Computed values

Compound & Case & Theory & Remark & Result \\
\hline
a 3-atom In cluster on Si(111), with one CH3 on each top Si atom & lowest flat-lying form & r2SCAN+rVV10 & - & minimum In-In interatomic distance in the cluster 2.90 angstrom; shortest adsorbate–H(surface) distance 3.15 angstrom; net Bader charge of the cluster 0.08 e; net spin magnetisation of the cluster by Hirshfeld partitioning 2.8 μB; E$_{adh}$ (vs. isolated cluster at its as-adsorbed geometry, positive if bound) 0.39 eV \\
4-atom In cluster on the bare RuAl(110) surface & most stable flat-lying geometry & DFT (PBEsol) & - & minimum In-In interatomic distance in the cluster 3.10 angstrom; shortest adsorbate–Ru(surface) distance 2.65 angstrom; net Bader charge of the cluster 0.70 e; net spin magnetisation of the cluster by Hirshfeld partitioning 0.0 μB; E$_{adh}$ (vs. isolated cluster at its as-adsorbed geometry, positive if bound) 8.85 eV \\
2-atom In cluster on TiN(111) capped by 1 ML NH occupying the N sites of the following layer & minimum-energy piled-up or vertical arrangement & r2SCAN+rVV10 & the heaped form may be barely stable, or a saddle; an idealized termination & minimum In-In interatomic distance in the cluster 3.01 angstrom; shortest adsorbate–N(surface) distance 2.26 angstrom; net Bader charge of the cluster 0.76 e; net spin magnetisation of the cluster by Hirshfeld partitioning 0.6 μB; E$_{adh}$ (vs. isolated cluster at its as-adsorbed geometry, positive if bound) 1.45 eV \\